Computed values

compound & symmetry & theory & result \\
\hline
SnGe$_{3}$Se$_{4}$ & Cm, #8 & GGA-PBEsol & calculated E$_{g}$ 0.00 eV \\
AuAg$_{7}$InGa & Pm, #6 & GGA-PBEsol & ρ 10.95 g/cc; mean NN distance 2.843 angstrom; lattice parameter along the a axis 5.105 angstrom; cell parameter along the b axis 2.895 angstrom; c 11.78 angstrom; interaxial angle β in the conventional cell 98.02 degrees \\